With HSE06 on r2SCAN geometries, we obtain for an O atom (bonded to 1 In and 2 Ga; 3.52 Å from the defect) at an O vacancy holding one H (charge +1; as H on metal; the missing O was bonded to 2 In and 1 Ga; nearest metals Ga at 1.9 Å, In at 2.4 Å, In at 2.9 Å, Zn at 3.3 Å and Zn at 4.0 Å) in amorphous InGaZnO4 of low density (4.75 g/cm³) (remark: such values missed their lab check; a learned potential made the glass) a C_Q (e²qQ/h) of ¹⁷O of 5.31 MHz.